According to r2SCAN, Sc₂SiTe in R-3m ((10-10)-plane biaxial strain: -1%) has a density of states within about 0.2 eV of the Fermi level of 0.158 states/eV per atom, a mean Fermi velocity of 5.797 10⁵ m/s, an energy relative to the unstrained cell of 2.003 meV/atom and a mean in-plane stress, positive in tension of -1.374 GPa.
According to r2SCAN, BaLaNi2As2 in P-3m1 (remark: without LO-TO splitting) has a top optical phonon of 228 cm-1.
According to r2SCAN, ordered W₁.₅Mo₀.₅Co in Fmm2 (lattice parameters set to Nb₃MoCo₂ values) has a mean distance to the nearest neighbour of 2.545 Å and a mean distance from the W site to its 15 nearest neighbours of 2.949 Å.
According to PBEsol, Fe₃Mn₂ in Fmmm (external pressure of 12 GPa) has a lattice constant a of 2.732 Å, a lattice constant b of 3.859 Å, a lattice constant c of 19.46 Å, a density of 8.982 g/cm³, a mean distance to the nearest neighbour of 2.354 Å and a shortest distance from Mn to its first shell of neighbours of 2.339 Å.